Computed values

| compound | space group | case | functional | remark | result |
|---|---|---|---|---|---|
| Si(100)-(2×1), with one F on each dimer atom | - | C atom (in C7H5CoO2; bonded to O and Co, and to Si of the surface) of reacted CoCp(CO)2 (inserted into a surface Si-Si bond), coverage 0.85 per nm² | PBEsol ΔSCF on r²SCAN+rVV10 geometries | not checked against measurements; other products may be lower | core-level C 1s binding-energy shift (relative to C bonded to O and Co in gaseous CoCp(CO)2) -1.98 eV |
| pristine Ru(0001) | - | C atom (in C8H20N2Si; bonded to 3 H and C; C-C 1.53 Å; one of 3 alike) of reacted SiH2(NHtBu)2 (split into C8H21N2Si (on Ru) and H (on Ru)), adsorbate coverage of 0.63 per nm² | PBEsol ΔSCF on r²SCAN+rVV10 geometries | not checked against measurements; other products may be lower; a charge-transfer final state, so the main line may lie higher | core-level C 1s binding-energy shift (relative to C bonded to 3 H and C in gaseous SiH2(NHtBu)2, after adding the adsorbate-free surface's work function) -0.31 eV |
| (101) surface of α-cristobalite SiO₂ with a single-silanol density of 4.9 nm⁻² | - | C atom (in a molecule with no bond to the surface; bonded to 2 H, N and C) of intact adsorbed (3-aminopropyl)triethoxysilane, adsorbate coverage of 0.61 per nm² | HSE06 ΔSCF on r²SCAN+rVV10 geometries | not checked against measurements | core-level C 1s binding-energy shift (relative to C bonded to 2 H, N and C in gaseous APTES) 0.55 eV |
| (0001) face of wurtzite-structure ZnO after hydroxylation, carrying 5.6 OH bridges per nm² | - | C atom (in C2H5S; bonded to 2 H, C and S) of reacted EtSH (split into C2H5S (on Zn) and H (on O)), adsorbate coverage of 0.92 per nm² | HSE06 ΔSCF on r²SCAN+rVV10 geometries | not checked against measurements; the slab has an unscreened polarization field; other products may be lower | core-level C 1s binding-energy shift (relative to C bonded to 2 H, C and S in gaseous EtSH) -2.65 eV |
| O-terminated TiN(111) (1 ML of O on the sites of the next N layer, with H on one third of the O atoms) | - | C atom (in C2H7N, which has no bond to the surface; bonded to 3 H and N; one of 2 alike) of reacted Sn(NMe2)4 (split into C6H20N3Sn (with H2 from the slab, with no bond to the surface) and C2H7N (with H from the slab, with no bond to the surface)), adsorbate coverage of 1.08 per nm² | PBEsol ΔSCF on r²SCAN+rVV10 geometries | not checked against measurements; an idealized termination; other products may be lower; the hole is probably overscreened in this small cell | C 1s BE shift vs. C bonded to 3 H and N in Sn(NMe2)4(g) (WF of adsorbate-free surface added) -1.32 eV |
| clean (110)-oriented NiAl surface | - | C atom (bonded to O and Ni, and to Ni of the surface; one of 2 alike) of intact adsorbed Ni(CO)4, adsorbate coverage of 1.08 per nm² | r²SCAN ΔSCF on r²SCAN+rVV10 geometries | not checked against measurements; partly dissociated, with a bond stretched by over 18%; at best metastable, as a reacted form is lower | XPS chemical shift of C 1s vs. C bonded to O and Ni in the free Ni(CO)₄ molecule, corrected by adding the adsorbate-free surface's work function -3.12 eV; initial-state part of the C 1s shift (relative to C bonded to O and Ni in gaseous Ni(CO)4, after adding the adsorbate-free surface's work function) 0.30 eV; final-state (screening) part of the C 1s shift (relative to C bonded to O and Ni in gaseous Ni(CO)4, after adding the adsorbate-free surface's work function) -3.42 eV |
| bare monoclinic HfO2(-111) | - | C atom (in C4F5; bonded to 2 F and C, and to O of the surface) of reacted hexafluorobutadiene (split into C4F5 (on Hf and O) and F (on Hf)), coverage 0.76 per nm² | PBEsol ΔSCF on r²SCAN+rVV10 geometries | not checked against measurements; other products may be lower | C 1s XPS chemical shift referenced to the C atom bonded to C and 2 F in the free C₄F₆ molecule 0.39 eV |
| bare Ir(111) | - | C atom (in CH3; bonded to 3 H, and to Ir of the surface) of the adsorbed product of the step InMe3 → InMe2* + Me*, coverage 0.98 per nm² | RPBE ΔSCF on r²SCAN+rVV10 geometries | not checked against measurements; the product may have lower forms | C 1s core-level shift (CLS) referenced to C with 3 H and one In as bonded neighbors in the free TMIn molecule, corrected by adding the work function of the adsorbate-free surface -1.08 eV |
| amorphous Al₂O₃ surface at a coverage of 7.2 OH per nm² | - | C atom (bonded to 3 H and O; one of 4 alike) of intact adsorbed Ti(OMe)4, adsorbate coverage of 0.90 per nm² | HSE06 ΔSCF on r²SCAN+rVV10 geometries | not checked against measurements; one small patch, and a learned potential made the glass; the surface is metastable, as it has a lower form | core-level C 1s binding-energy shift (relative to C bonded to 3 H and O in gaseous Ti(OMe)4) -0.09 eV |
| pristine Rh(111) | - | C atom (bonded to H and 2 C, and to 3 Rh of the surface) of intact adsorbed MgCp2, adsorbate coverage of 1.01 per nm² | PBEsol ΔSCF on r²SCAN+rVV10 geometries | not checked against measurements; partly dissociated, with a bond stretched by over 18%; at best metastable, as a reacted form is lower | core-level C 1s binding-energy shift (relative to C bonded to H, 2 C and Mg in gaseous MgCp2, after adding the adsorbate-free surface's work function) -0.22 eV |
| pristine Mo(110) | - | C atom (bonded to O and Co, and to 3 Mo of the surface; one of 2 alike) of intact adsorbed CoCp(CO)2, adsorbate coverage of 0.89 per nm² | PBEsol ΔSCF on r²SCAN+rVV10 geometries | not checked against measurements | XPS chemical shift of C 1s from C bonded to O and Co in gas-phase cyclopentadienylcobalt dicarbonyl, with the work function of the surface before adsorption added -3.22 eV |
| bare cubic TaN(100), distorted | - | C atom (in C3H9Si; bonded to 3 H and Si; one of 3 alike) of reacted SiHMe3 (split into C3H9Si (on N) and H (on Ta)), coverage 0.65 per nm² | RPBE ΔSCF on r²SCAN+rVV10 geometries | not checked against measurements; the thin slab distorts; the surface is metastable, as it has a lower form; the slab is probably too thin, so it may be 0.4 eV off; other products may be lower | core-level C 1s binding-energy shift (relative to C bonded to 3 H and Si in gaseous SiHMe3, after adding the adsorbate-free surface's work function) -1.71 eV |
| hydroxylated monoclinic ZrO2(-111), with 4.5 bridging OH per nm² | - | C atom (in CHO2; bonded to H and 2 O) of reacted HCOOH (split into CHO2 (on Zr) and H (on O)), coverage 0.75 per nm² | r²SCAN ΔSCF on r²SCAN+rVV10 geometries | not checked against measurements; other products may be lower; less sure, as electrons probably drifted into a level that the hole pulls down | shift in carbon 1s binding energy from that of carbon bonded to H and 2 O in HCOOH vapour -2.15 eV; final-state (screening) part of the C 1s shift (relative to C bonded to H and 2 O in gaseous HCOOH) -2.27 eV |
| bare GaAs(110) | - | C atom (bonded to 2 H, O and C) of intact adsorbed EtOH, coverage 0.74 per nm² | PBEsol ΔSCF on r²SCAN+rVV10 geometries | not checked against measurements; less sure, as electrons probably drifted into a level that the hole pulls down | core-level C 1s binding-energy shift (relative to C bonded to 2 H, O and C in gaseous EtOH) -0.51 eV |
| clean (101̄0)-oriented GaN surface | - | C atom (in C3H9Si; bonded to 3 H and Si; C-Si 1.91 Å) of the adsorbed product of the step SiMe3(NMe2) → SiMe3* + NMe2*, adsorbate coverage of 1.01 per nm² | HSE06 ΔSCF on r²SCAN+rVV10 geometries | not checked against measurements; the product may have lower forms | ΔE_B(C 1s) relative to C bound to one Si and 3 H in gaseous (CH3)3SiN(CH3)2 -0.36 eV |
| amorphous InGaZnO₄ surface at a coverage of 6.9 OH per nm² | - | C atom (in C2H6Si; bonded to 3 H and Si; C-Si 1.86 Å) of the adsorbed product of the step O-H* + O-SiMe2(NMe2)* → (O)2SiMe2* + HNMe2 (earlier: SiMe2(NMe2)2 binds at O-H and loses NMe2 as HNMe2), adsorbate coverage of 0.86 per nm² | r²SCAN ΔSCF on r²SCAN+rVV10 geometries | not checked against measurements; one small patch, and a learned potential made the glass; the surface is metastable, as it has a lower form; the product may have lower forms | C 1s CLS (ref.: C bonded to 3 H and 1 Si in BDMADMS gas) -0.80 eV; initial-state C 1s binding-energy shift vs. C bound to 3 H and Si in gas-phase bis(dimethylamino)dimethylsilane -0.13 eV; final-state screening contribution to the C 1s core-level shift vs C bound to 3 H and one Si in gaseous bis(dimethylamino)dimethylsilane -0.67 eV |
| clean (110)-oriented RuAl surface | - | C atom (in C14H17Ru; bonded to H and 2 C, and to 2 Ru of the surface) of reacted Ru(EtCp)2 (split into C14H17Ru (on Al and Ru) and H (on Ru)), adsorbate coverage of 1.00 per nm² | RPBE ΔSCF on r²SCAN+rVV10 geometries | not checked against measurements; other products may be lower | ΔE_B(C 1s) after adding the work function Φ of the adsorbate-free surface, relative to C bound to H, 2 C and Ru in gaseous (EtCp)2Ru (1.43, 1.43 and 2.18 Å from its non-H neighbors) -0.55 eV |
| 4H-carborundum | - | sulfur-for-carbon substitution, 4H polytype, charge 0, on the C site with 4 Si at 1.88 to 1.90 Å, atom: C with 4 Si at 1.84 to 1.90 Å, 3.2 Å from the defect | PBEsol ΔSCF on r²SCAN geometries | such values missed their lab check | ΔE_B(C 1s) relative to the same site in the perfect lattice 0.27 eV; C 1s core-level binding energy shift relative to the average over C sites in the perfect crystal 0.24 eV |
| Si-terminated bare CoSi₂(111) surface (outermost trilayer Si-Co-Si) | - | C atom (bonded to 3 H and C; C-C 1.54 Å) of intact adsorbed AlEt3, adsorbate coverage of 0.91 per nm² | r²SCAN ΔSCF on r²SCAN+rVV10 geometries | not checked against measurements; at best metastable, as a reacted form is lower | core-level C 1s binding-energy shift (relative to C bonded to 3 H and C in gaseous AlEt3, after adding the adsorbate-free surface's work function) -0.92 eV; initial-state part of the C 1s shift (relative to C bonded to 3 H and C in gaseous AlEt3, after adding the adsorbate-free surface's work function) 1.28 eV; final-state (screening) part of the C 1s shift (relative to C bonded to 3 H and C in gaseous AlEt3, after adding the adsorbate-free surface's work function) -2.20 eV |
| β-Si₃N₄ (0001) with surface densities of 6.0 nm⁻² for NH₂ and 6.0 nm⁻² for NH | - | C atom (bonded to 2 H, and to N of the surface) of intact adsorbed CH2, adsorbate coverage of 0.67 per nm² | HSE06 ΔSCF on r²SCAN+rVV10 geometries | not checked against measurements; at best metastable, as a reacted form is lower | C 1s chemical shift referenced to the carbon atom bonded to 4 H in the free CH₄ molecule -3.76 eV |
| (100)-oriented Si₀.₅Ge₀.₅ in the 2×1 dimer reconstruction with one chemisorbed H at every dimer atom | - | C atom (in C7H7O; bonded to 3 C) of reacted benzaldehyde (turned into C7H7O (with H from the slab, on Si)), adsorbate coverage of 0.82 per nm² | HSE06 ΔSCF on r²SCAN+rVV10 geometries | not checked against measurements; one random arrangement of the alloy; other products may be lower | core-level C 1s binding-energy shift (relative to C bonded to 3 C in gaseous benzaldehyde) -1.41 eV |
| bare NiSi(010), in the setting Pnma, whose b is the shortest axis | - | C atom (in C5MoO5; bonded to O and Mo; one of 5 alike) of reacted Mo(CO)6 (split into C5MoO5 (on Ni and Si) and CO (on Ni)), coverage 0.89 per nm² | PBEsol ΔSCF on r²SCAN+rVV10 geometries | not checked against measurements; the thin slab distorts; the surface is metastable, as it has a lower form; other products may be lower | C 1s core-level shift (work function of the adsorbate-free surface added) with respect to C bound to O and Mo in gaseous molybdenum hexacarbonyl -2.47 eV |
| wurtzite AlN | P63mc | interstitial C, charge -2, atom: C with 1 N at 1.54 Å and 4 Al at 1.80 to 2.01 Å, part of the defect | HSE06 ΔSCF on r²SCAN geometries | such values missed their lab check | C 1s core-level binding energy shift relative to substitutional C on the N site in charge state -1 -0.11 eV |